DFT results

InGaZnO$_4$ in a low-density amorphous state at 5.24 g/cm³, O vacancy (charge +1; the missing O was bonded to 2 Ga and 1 Zn; nearest metals Ga at 1.8 Å, Ga at 1.8 Å, Zn at 2.2 Å, Ga at 3.2 Å and In at 3.4 Å) by HSE06 hybrid DFT (remark: not checked against measurements; a learned potential made the glass) => excess energy over the mean of the next higher and next lower charge states (positive means never the ground state) 0.82 eV
Al(OEt)3 adsorbed on hydroxylated α-Al2O3(0001), with 15.3 bridging OH per nm², coverage 0.73 per nm², intact by r2SCAN+rVV10 => distortion energy of the surface on adsorption 0.60 eV, E$_{def}$(adsorbate) 1.13 eV, interaction term of the adsorption energy, with adsorbate and surface in their deformed geometries -4.63 eV, non-local van der Waals contribution to the adsorption energy -0.64 eV
I elimination from cyclo[CH(SiI$_3$)CHCHCHCH]* to give cyclo[CH(SiI$_2$)CHCHCHCH]* + I* on the Si-terminated (112) face of tetragonal MoSi$_2$ by optB88-vdW//rev-vdW-DF2 (remark: not checked against measurements; the surface itself rearranges) => reaction energy at infinite separation of the adsorbed species -1.26 eV
gas-phase dissociation Fe(CO)3(SMe2) → Fe(CO)3 + Me2S by r2SCAN-D4//ωB97X-D3(BJ) (remark: not checked against measurements; a ground state's spin is unsure) => BDE at 0 K 1.41 eV
NiAl (space group Pm-3m), in tension along [111], other stresses relaxed by RPBE (remark: not checked against measurements; in r2SCAN an instability sets in before the peak) => critical engineering strain ε$_c$ at peak tensile stress 25 %
defect complex of an oxygen vacancy and an added hydrogen atom near the a-Al$_2$O$_3$/a-In$_3$GaZn$_2$O$_8$ heterointerface, d$_{int}$ = 1.3 Å (in a-Al$_2$O$_3$, from interface #1) by HISS (remark: one site in one model; one charge is only metastable; the passivant doesn't stay bonded at the defect; includes a wider rearrangement of the stack; its depth differs with its charge; the same calculation in HSE06 missed its lab check) => (+3/+1) charge transition level above the VBM of amorphous In$_3$GaZn$_2$O$_8$ 3.53 eV
the reaction Al(N(CH3)3)* → Al* + N(CH3)3* on Rh(111) precovered with 9.9 AlCl per nm², 1.01 nm² cell by RPBE//rev-vdW-DF2 (remark: the saddle has no imaginary mode on a rigid slab; the surface itself rearranges; the layer rearranges into a higher form than its reference, and a lower one may exist; it binds differently on the clean surface) => TS energy shift, covered minus clean surface, gas-referenced 1.38 eV
the reaction (CH3)3CNH* → (CH3)3CN* + H* on Si-terminated Mo3Si(110) by harmonic transition-state theory on r2SCAN+rVV10//rev-vdW-DF2 (remark: the same calculation in rev-vdW-DF2 missed its lab check on barriers) => lg(k$_{fwd}$/s⁻¹) at 200 °C 1.6, lg(k$_{fwd}$/s⁻¹) at 300 °C 3.6, lg(k$_{fwd}$/s⁻¹) at 400 °C 5.1, log10 of the reverse rate constant in s⁻¹ at 300 °C, per site at unit coverages 5.0
gas-phase dissociative electron attachment e⁻ + MoCl3(NMe2) → MoCl3 + NMe2⁻ by r2SCAN-D4//ωB97X-D3(BJ) (remark: not checked against measurements) => thermochemical reaction threshold ΔE(0 K) 2.46 eV
α-quartz silicon(IV) oxide, V$_{\mathrm{O}}$–C$_{\mathrm{Si}}$, charge -2, atom: C with 2 O at 1.42 to 1.45 Å and 1 Si at 1.82 Å, part of the defect by PBEsol ΔSCF on r2SCAN geometries (remark: such values missed their lab check) => C 1s core-level binding energy shift relative to substitutional C on the Si site in charge state 0 -8.44 eV
the reaction acac* → CH3C(O)CC(CH3)O* + H* on Ir(211), acac: acetylacetonate by r2SCAN+rVV10//rev-vdW-DF2 (remark: the same calculation in rev-vdW-DF2 missed its lab check) => E$_a$ from the adsorbed reactant 0.57 eV
unsupported (001) thin film of β-phase (C2/m) Ga$_2$O$_3$ with a thickness of 6 cation layers, indices based on a 12.2 × 3.0 × 5.8 Å unit cell, 2×1 supercell, coverage of 2 HF per 37 Å² on each side by one-shot HSE06 on r2SCAN+rVV10 orbitals and geometries (remark: this method missed its lab check; sensitive to the arrangement of H; the k-mesh can miss a band edge) => ionisation energy from the bulk band edge (mean of both faces) 9.39 eV
gaseous CrOBr, name: bromooxochromium by ωB97M-V//ωB97X-D3(BJ) (remark: not checked against measurements) => vertical electron affinity (VEA) 1.80 eV, EA_adiab 2.04 eV, vertical photodetachment energy of the anion 2.27 eV
Ti$_3$AlN (space group Pm$\bar{3}$m, cubic), r2SCAN-optimized geometry by PBEsol + Boltzmann transport with a constant mean free path (remark: the same calculation in r2SCAN missed its lab check; the lattice has imaginary phonons at 295 K in one or more functionals) => low-field ordinary Hall constant at 295 K (positive if hole-like) 4.63 ×10⁻¹⁰ m³/C
gas-phase dissociative ionization e⁻ + Rh(thd)(CO)2 → Rh(thd)(CO) + CO⁺ + 2 e⁻, thd: 2,2,6,6-tetramethyl-3,5-heptanedionato by r2SCAN-D4//ωB97X-D3(BJ) (remark: not checked against measurements) => thermochemical reaction threshold ΔE(0 K) 16.30 eV
gaseous VO2F, name: fluorodioxovanadium by ωB97M-V//ωB97X-D3(BJ) (remark: not checked against measurements) => EA_adiab 2.96 eV
monoclinic HfO2 (space group P21/c), N on O's site, charge 0, spin 1/2, on the O site with 3 Hf at a mean 2.08 Å, about C1 symmetry, nucleus: O with 4 Hf at 2.14 to 2.26 Å, 2.95 Å from the atom with the most spin by HSE06 hybrid DFT (remark: this charge is never the stable one) => ¹⁷O A$_{iso}$ -5.27 MHz, ¹⁷O axial hyperfine parameter b with A∥ = a + 2b -2.54 MHz, electric quadrupole interaction constant eQV_zz/h of O-17 -0.69 MHz, η$_Q$ 0.40, net spin within the atom's Voronoi cell 0.015 electrons, N$_s$↑ − N$_s$↓ in the atom's PAW sphere 0.001 electrons
gas-phase reaction VCl$_2$⁻ → VCl + Cl⁻ by ωB97M-V//ωB97X-D3(BJ) (remark: not checked against measurements) => dissociation energy D_0 2.71 eV
copper dialuminide (space group I4/mcm, tetragonal), O-O pair (interstitial O), structure: θ phase, supercell size: 96 sites by r2SCAN meta-GGA => pair separation r(O–O) for the most stable structure identified 2.59 Å
bare W(110), Hf atom (bonded to 4 O, and to W of the surface) of intact adsorbed Hf(OMe)4, coverage 0.88 per nm² by RPBE ΔSCF on r2SCAN+rVV10 geometries (remark: its lab check passed, but had no case like this; its calibration, in a metal, may not carry over; less sure for a transition metal in a compound) => Hf 4f7/2 core-electron binding energy (CEBE) from E$_F$ on a scale anchored to one measured line 14.96 eV
polar orthorhombic ZrO$_2$ (space group 29) with a cation-site Te fraction of 12.5%, 0 GPa, one Zr$_{28}$Te$_4$O$_{64}$ quasirandom supercell, spatially uniform +P to −P switching, cross-plane oxygen motion through Pbcm by r2SCAN+rVV10 => average anion displacement during polarization switching, measured against the cations 0.738 Å, path-averaged effective charge of an anion -2.16 e
[CeCl(OH)(H$_2$O)$_6$]+ in aqueous media, dodecahedral, doublet by ωB97M-V/SMD//B3LYP-D4 with no outer waters => WBI(Ce–Cl) 0.40, bond order between cerium and coordinated OH⁻ from Wiberg analysis 0.85, smallest Wiberg bond order among the Ce–OH2 bonds 0.23, highest Wiberg bond index (WBI) between Ce and a coordinated water molecule 0.29
clean Ru(0001) surface, H2 adsorbed on a full inhibitor layer of acetylacetone (enol) (bound by Hacac → C5H7O2* + ½ H2; 2.5 per nm²), 1.57 nm² of surface per supercell by transition-state theory on rev-vdW-DF2//r2SCAN+rVV10 (remark: r2SCAN+rVV10 missed its lab check on layers' densities and losses; the adsorbed molecule has a nearly broken bond) => Arrhenius activation energy of molecular desorption at 250 °C 0.24 eV, log10 of the rate constant for non-dissociative desorption in s⁻¹ at 150 °C 12.2, log10 of the rate constant for non-dissociative desorption in s⁻¹ at 250 °C 12.8
CoCl$_2$ (10$\bar{1}$4) surface, ligand transfer Cl* + Zn(C2H5)2 → C2H5* + ZnCl(C2H5), which hands C2H5 to a top Co atom (originally bonded to 5 Cl), periodic surface cell, 1.49 nm² in area by r2SCAN+rVV10 (remark: this method missed its lab check on barriers; a lower path may exist; a spin crossing wasn't calculated; its electronic state is in doubt) => reverse barrier from the adsorbed products 0.42 eV, effective activation energy E$_a$,eff (largest uphill climb from any state to a later one, desorption included) 1.71 eV
clean C54-TiSi$_2$(001), Si atom (in H7NSi3; bonded to 2 H and N, and to Ti of the surface) of reacted trisilylamine (split into H8NSi3 (on Si and Ti) and H (on Si and Ti)), surface concentration Γ = 0.64 nm⁻² by r2SCAN+rVV10 (remark: the thin slab distorts; the surface is metastable, as it has a lower form; other products may be lower) => d_Si-H 1.50 Å, d_Si-N 1.93 Å, interatomic distance of the Si-Ti bond (adsorbate to substrate) 2.56 Å, vertical offset Δz from the highest non-H atom of the pre-adsorption surface 2.0 Å
ZrCo$_2$Si$_2$ (space group I4/mmm, tetragonal), r2SCAN-optimized geometry by HSE06 + Boltzmann transport with a constant relaxation time (remark: the same calculation in r2SCAN missed its lab check on Hall coefficients for a constant mean free path) => ordinary R$_H$ at 295 K (H ∥ a, low-field limit, negative if electron-like) 1.44 ×10⁻¹⁰ m³/C, R$_H$ (ordinary, B → 0, B ∥ c, T = 295 K, negative if electron-like) 0.678 ×10⁻¹⁰ m³/C, direction-averaged ordinary low-field Hall coefficient R$_H$ at 295 K (negative for electrons) 1.19 ×10⁻¹⁰ m³/C
wurtzite aluminium nitride, V$_{\mathrm{Al}}$–Y$_{\mathrm{Al}}$, net magnetization 2 μB (q = -1), 1 μB (q = -2), metastable geometry for q = -2 by DD-r2SCAN (remark: such values missed their lab check) => E$_{rel}$ (q = -1, from the q = -2 geometry) 0.82 eV, Huang–Rhys factor in charge state -1, starting from the geometry of charge state -2 15, effective phonon energy at charge -1, -1/-2 configuration coordinate 46 meV, E$_{rel}$ (q = -2, from the q = -1 geometry) 0.86 eV, Huang–Rhys factor in charge state -2, starting from the geometry of charge state -1 16, effective phonon energy at charge -2, -1/-2 configuration coordinate 45 meV
Si(100)-(2×1):H with one H per dimer atom, reaction MoCp2H2 → MoH(C5H5)2* + H* (opening one of the surface's Si-Si bonds; MoCp2H2 = bis(cyclopentadienyl)dihydridomolybdenum), 1.18 nm² of surface per supercell by HSE06-D3(BJ)//r2SCAN+rVV10 (remark: r2SCAN+rVV10 missed its lab check on barriers) => activation energy from the adsorbed state 1.43 eV, transition-state energy relative to the separated reactants 0.79 eV
the gas-phase dissociative electron attachment e⁻ + IrCp(CO)(NCMe) → Ir(CO)(NCMe) + Cp⁻, NCMe: acetonitrile by ωB97M-V//ωB97X-D3(BJ) (remark: not checked against measurements) => thermochemical reaction threshold ΔE(0 K) 1.27 eV
silicon nitride cluster model Si(NHSiH$_3$)$_3$-NH$_2$ in the second intermediate state of its Si–N bond-breaking reaction with aqueous OH⁻, 3 further explicit waters, etchant at 1 mol/L, associative path; at this point: adduct by B3LYP-D4/C-PCM => distance between the central Si and the leaving N 2.153 Å, d(Si–O) of the new bond 1.663 Å, angle subtended at the central atom by the added group and the leaving group 87 degrees
Ge(OH)$_3$-OSi(OH)$_3$ + H$_3$O⁺ acid hydrolysis reaction (aqueous, Ge-O cleavage, SiGe oxide cluster model), 1 M etchant, 3 more waters treated explicitly, associative channel by B3LYP-D4/C-PCM (remark: this method missed its lab check; probably too high, as the hydronium must stay beside the bond) => free-energy increase ΔG at 25 °C between the two states identified by ωB97M-V as setting the barrier 59.6 kJ/mol
dinickel silicide (space group Pnma, orthorhombic), point defect Ni$_{\mathrm{i}}$ by RPBE + transition-state theory with r2SCAN vibrations (remark: the same calculation in r2SCAN missed its lab check on diffusion in compounds) => log₁₀ of the defect's own diffusivity parallel to a (cm²/s, not multiplied by defect concentration) at 300 °C -4.9